Calculated properties

According to r2SCAN+D4, LiNbO2 (P63/mmc) has a formation enthalpy of -2.65 eV/atom.
At the DFT (r2SCAN) level, RbFe(SO4)2 (C2/m) shows a formation enthalpy of -1.68 eV/atom.